First-principles data

SrMgAsF (P4/nmm), (101) surface, ending in As over MgF, from the bulk band edges by HSE06 -> ionisation energy 5.3 eV
CaAl2As2O7 (R32), (0001) surface, ending in half a plane of Ca over 3 O, from the bulk band edges by r²SCAN -> ionisation energy 5.5 eV
kyawthuite (BiSbO4) (C2/c), (11-1) surface, ending in O over Bi and O, from the bulk band edges by r²SCAN -> ionisation energy 6.5 eV
alpha-boron trioxide (P3121), (01-11) face, BO2 termination above O, from the bulk band edges by r²SCAN -> ionisation energy 8.7 eV
calcium magnesium metasilicate (CaMgSi2O6) (C2/c), (010) face, Mg termination above 2 O, from the bulk band edges by r²SCAN -> ionisation energy 7.8 eV
lithium barium ruthenium oxide (LiBa3Ru2O9) (Cmcm), (001) face, BaO3 termination above Ru, from the bulk band edges by HSE06 -> ionisation energy 5.2 eV
potassium terbium copper sulfide (KTb2CuS4) (Cmcm), (100) face, KTb2CuS4 termination above KTb2CuS4, from the bulk band edges by r²SCAN (remark: 4f levels left out) -> ionisation energy 4.5 eV
boron subphosphide (B6P) (R-3m), (10-11) face, P termination above B, from the bulk band edges by HSE06 -> ionisation energy 7.1 eV
Ca10P6O24Te (P-3), (10-11) face, O (out of CaO2) termination above Ca (out of CaO), O (out of CaO), O, PO, CaO (out of CaO2) and PO2, from the bulk band edges by HSE06 -> ionisation energy 5.9 eV
HgMgSi2As4 (I-4), (110) face, As termination above HgSi, from the bulk band edges by r²SCAN -> ionisation energy 5.4 eV
calcium palladium fluoride (CaPdF6) (R-3), (01-12) face, F termination above 2 F, from the bulk band edges by r²SCAN -> ionisation energy 9.2 eV
vacancy-ordered double perovskite rubidium hexachlorozirconate (Fm-3m), (110) face, half a plane of Cl termination above Rb2ZrCl2, from the bulk band edges by r2SCAN+rVV10 -> ionisation energy 7.7 eV
C8H12MgN2O8 (P21/c), (010) surface, ending in O (out of CO) over O, half a plane of H, C (out of CO), 2 C, 2 H, CH3ON, MgO2, CH3ON, 2 H, 2 C, CO, O, 2 H, O, CO and 2 C, from the bulk band edges by r2SCAN+rVV10 -> ionisation energy 8.2 eV
KCaBr3 (Pnma), (010) surface, ending in half a plane of KBr over Br, from the bulk band edges by HSE06 -> ionisation energy 7.3 eV
barium copper tungsten oxide (Ba2CuWO6) (I4/mmm), (112) face, half a plane of O termination above O, from the bulk band edges by HSE06 -> ionisation energy 7.1 eV
Ni2TiO4 (Fd-3m), (100) surface, ending in half a plane of Ni2O4 over Ti, from the bulk band edges by HSE06 -> ionisation energy 7.7 eV
magnesium zinc oxide (MgZn7O8) (P3m1), (10-10) face, Zn2O2 termination above Zn2O2 and MgZnO2, from the bulk band edges by HSE06 -> ionisation energy 7.0 eV
cesium cobalt bromide (Cs3CoBr5) (I4/mcm), (110) face, Cs2Br2 termination above Cs, from the bulk band edges by r2SCAN+U+rVV10 -> ionisation energy 6.1 eV
C18H32MnN2O8P2 (P-1), (010) face, H termination above H, CH (out of CH2O), 2 H (out of C2H3), H, C2H (out of C2H3), CO, HO (out of CH2O), H, P and 2 H, from the bulk band edges by r2SCAN+rVV10 -> ionisation energy 3.9 eV
Rb2Pt3S4 (Fmmm), (001) surface, ending in Rb over 2 S, from the bulk band edges by r2SCAN+rVV10 -> ionisation energy 3.5 eV
C16H12CdCl2N4O2 (C2/c), (10-1) face, H termination above H (out of CH), half a plane of C, C (out of CH), H (out of CH), half a plane of C, C (out of CH), H and C, from the bulk band edges by r2SCAN+rVV10 -> ionisation energy 5.5 eV
AgOCN (P21/m), (100) surface, ending in O over C, from the bulk band edges by r2SCAN+rVV10 -> ionisation energy 6.3 eV
GaCuTeSe (Cc), (11-1) face, Cu termination above Se, from the bulk band edges by HSE06 -> ionisation energy 5.3 eV
barium copper oxide (BaCu2O3) (Cmmm), (111) face, O termination above Cu, from the bulk band edges by r²SCAN -> ionisation energy 4.3 eV
lanthanum yttrium scandium selenide (LaY2ScSe6) (R3), (01-12) face, Se termination above Se and Y, from the bulk band edges by r2SCAN+rVV10 -> ionisation energy 5.7 eV
zinc tetraborate (ZnB4O7) (Cmcm), (100) face, O termination above B, from the bulk band edges by r²SCAN -> ionisation energy 9.9 eV
strontium lanthanum bismuth sulfide (SrLaBi2S6) (P21/c), (001) face, Bi (out of BiS) termination above S, S (out of BiS) and Sr, from the bulk band edges by HSE06 -> ionisation energy 4.2 eV
niobium vanadium oxide (NbVO5) (Pnma), (101) face, O termination above 2 O and V, from the bulk band edges by HSE06 -> ionisation energy 10.2 eV
AgCuHgGeS4 (I-4), (103) surface, ending in Ag over S, from the bulk band edges by r²SCAN -> ionisation energy 5.5 eV
BaFe2P2O8 (P1), (001) face, Fe termination above O, from the bulk band edges by r2SCAN+U -> ionisation energy 5.4 eV
Ag2PdO2 (Immm), (013) surface, ending in O over Ag, from the bulk band edges by HSE06 -> ionisation energy 6.1 eV
Al2GeS (I-42d), (101) surface, ending in half a plane of Al over S, Al and Ge, from the bulk band edges by HSE06 -> ionisation energy 5.2 eV